First-principles data

According to DFT-r2SCAN, Th3HgC in Pm-3m has an interband imaginary permittivity ε″ at 0.5 eV of 56, an interband imaginary permittivity ε″ at 0.75 eV of 27, an interband imaginary permittivity ε″ at 1 eV of 29, an interband imaginary permittivity ε″ at 1.25 eV of 30, an interband imaginary permittivity ε″ at 1.5 eV of 30 and an interband imaginary permittivity ε″ at 2 eV of 25. According to DFT-r2SCAN, Ni2Cu in I4/mmm, No. 139 has an interband imaginary permittivity ε″ at 3 eV of 11 and an interband imaginary permittivity ε″ at 5 eV of 4.0.